Computed values

[r²SCAN] Na2CdZnF6 (R3): net magnetic moment μ = 0.0 μ_B/atom
[r²SCAN] MnP2 (Pnnm): net magnetic moment μ = 0.0 μ_B/atom
[r²SCAN] RaSi (Cmcm): net magnetic moment μ = 0.0 μ_B/atom
[r²SCAN+rVV10] SnNBr (Pmmn): net magnetic moment μ = 0.0 μ_B/atom
[r²SCAN] CdZnGe2O6 (P21/c): net magnetic moment μ = 0.0 μ_B/atom
[rev-vdW-DF2] Na2ReNCl4 (P4mm): net magnetic moment μ = 0.0 μ_B/atom
[r²SCAN+rVV10] Na2TiBr6 (R-3): net magnetic moment μ = 0.0 μ_B/atom
[r²SCAN] Sr2La4Ti5O18 (R-3): net magnetic moment μ = 0.0 μ_B/atom
[r²SCAN+rVV10] iodine dioxide fluoride (P212121): net magnetic moment μ = 0.0 μ_B/atom
[r²SCAN+rVV10] YPtP (P63/mmc): net magnetic moment μ = 0.0 μ_B/atom
[r²SCAN] LiBaVO4 (Cc): net magnetic moment μ = 0.0 μ_B/atom
[r²SCAN+rVV10] RbCu2VS4 (Ama2): net magnetic moment μ = 0.0 μ_B/atom
[r²SCAN+rVV10] Na3PS4 (Pmn21): net magnetic moment μ = 0.0 μ_B/atom
[r²SCAN] SrTl5 (P-62m): net magnetic moment μ = 0.0 μ_B/atom
[r²SCAN] NaGe (P4/mmm): net magnetic moment μ = 0.0 μ_B/atom
[r²SCAN] NaBaScH6 (F-43m): net magnetic moment μ = 0.0 μ_B/atom
[r²SCAN] monoclinic Ba2BiTaO6: net magnetic moment μ = 0.0 μ_B/atom
[r²SCAN+rVV10] AgMo3Te3 (P63/m): net magnetic moment μ = 0.0 μ_B/atom
[r²SCAN] Cu2Ge3As4 (I-4m2): net magnetic moment μ = 0.0 μ_B/atom
[GGA-PBEsol] YCo2B2C (I4/mmm): net magnetic moment μ = 0.0 μ_B/atom
[r²SCAN] CaSn (P4/mmm): net magnetic moment μ = 0.0 μ_B/atom
[GGA-PBEsol] SrCu2GeSb (P4/nmm): net magnetic moment μ = 0.0 μ_B/atom
[r²SCAN+rVV10] TaPb4Se2 (P3m1): net magnetic moment μ = 0.0 μ_B/atom
[r²SCAN] TlTaS3 (Pnma): net magnetic moment μ = 0.0 μ_B/atom
[GGA-PBEsol] CaZn2Ga2 (I4/mmm): net magnetic moment μ = 0.0 μ_B/atom
[r²SCAN+rVV10] BaSi6 (C2/m): net magnetic moment μ = 0.0 μ_B/atom
[r²SCAN] Ir3Pt2B (R3m): net magnetic moment μ = 0.0 μ_B/atom
[r²SCAN+rVV10] Cs2CeS3 (Cmc21): net magnetic moment μ = 0.0 μ_B/atom
[GGA-PBEsol] LiMgPS4 (I-4): net magnetic moment μ = 0.0 μ_B/atom
[r²SCAN+rVV10] KMo3HTe3 (P63/m): net magnetic moment μ = 0.0 μ_B/atom
[vdW-DF3-opt2] InSnSeCl (Pmn21): net magnetic moment μ = 0.0 μ_B/atom
[HSE] alpha-phosphorus(V) nitride (C2/c): net magnetic moment μ = 0.0 μ_B/atom